{"compound": "Si2W3", "space_group": "P4/mbm, tetragonal", "system": "+1% equibiaxial strain in (001)", "method": "HISS+SOC", "calculated VBM–CBM gap [eV]": 0.00}
{"compound": "Zr2TiS3Se3", "space_group": "R3", "method": "r2SCAN+D3(BJ)", "volume [Å^3/atom]": 22.9}
{"compound": "InCuBi2O2S2", "space_group": "P-4m2", "method": "r2SCAN+D3(BJ)", "volume [Å^3/atom]": 18.3}
{"compound": "dimorphite (tetraarsenic trisulfide)", "space_group": "Pnma, orthorhombic", "system": "-1% equibiaxial strain in (001)", "method": "mBEEF", "direction-averaged hole mass mh (harmonic mean) [m0]": 2.040}
{"compound": "AsGa4NSb2", "space_group": "P3m1, trigonal", "method": "PET-OMat-S (machine-learned potential)", "lowest zone-center optical phonon frequency (negative if imaginary) [cm⁻¹]": 18.70}
{"compound": "Ge2NbSi2W", "space_group": "C2/m, monoclinic", "system": "pressure: 2.5 GPa", "method": "r2SCAN", "volume [Å^3/atom]": 14.6}
{"compound": "CdMgS2", "space_group": "P4/mmm, tetragonal", "system": "pressure: 6 GPa", "method": "PET-OMat-S (machine-learned potential)", "volume [Å^3/atom]": 18.2}
{"compound": "BeMnSe2", "space_group": "I-42d", "method": "r2SCAN", "theoretical density [g/cm3]": 4.439, "nearest-neighbor distance averaged over all atoms [Å]": 2.321, "lattice constant a [Å]": 5.586, "lattice parameter c [Å]": 10.64, "average distance from the Se site to its 4 nearest neighbors [Å]": 2.389}
{"compound": "CoCu", "space_group": "R-3m, rhombohedral", "method": "r2SCAN", "density of states within about 0.2 eV of the Fermi energy [states/eV per atom]": 0.535, "Fermi velocity averaged over the Fermi surface [10⁵ m/s]": 5.261, "near-EF spin polarization [%]": -49.94, "largest local magnetic moment (spin contribution) [μ_B]": 1.852}
{"compound": "HgMgS2", "space_group": "P3m1, trigonal", "method": "HSE06", "formation energy from the elements [eV/atom]": -0.90}
{"compound": "Mg6SSe6Sn", "space_group": "R3m, rhombohedral", "method": "r2SCAN", "average electron effective mass [m0]": 0.31}
{"compound": "r-boron monosulfide", "space_group": "R-3m, rhombohedral", "method": "HSE06", "calculated VBM–CBM gap [eV]": 2.97, "experiment": "optical gap = 3.1 eV (rhombohedral (r-BS), powder, absorption onset at 400 nm, p-type, UV-vis absorption)"}
{"compound": "GaAlNSb", "space_group": "Pmn21", "method": "HSE06+D3(BJ)", "calculated VBM–CBM gap [eV]": 0.00}
{"compound": "BaGe3O4", "space_group": "P-62c, hexagonal", "method": "TASK", "average electron effective mass [m0]": 0.62}
{"compound": "Al2AsGa4Sb5", "space_group": "C2, monoclinic", "system": "under biaxial strain of +1% in the (001) plane, other dimensions fixed", "method": "PBEsol", "remark": "doubtful: the gap is so narrow that the bands may be inverted", "direction-averaged hole mass mh (harmonic mean) [m0]": 0.057}
{"compound": "S6Se2TiZr3", "space_group": "R-3m, rhombohedral", "method": "HSE06", "onset of the high-absorption region (α ≥ 10/μm) [eV]": 2.010, "reflectance (589 nm) [%]": 36.89, "RI at 589 nm": 3.989, "absorption index k at 589 nm": 0.628, "RI at 193 nm": 1.890, "absorption index k at 193 nm": 2.091}